Compound; System; Method; Remark; 298 K enthalpy referenced to the isolated reactants [kJ mol⁻¹]
reactant complex of the gas-phase protolysis Ti(CH₃CH(CH₃)O)4 + HCOOH → Ti(CH₃CH(CH₃)O)3(HCOO) + CH₃CH(CH₃)OH; singlet state; r²SCAN-D4//ωB97X-D3(BJ); not checked against measurements; -74.2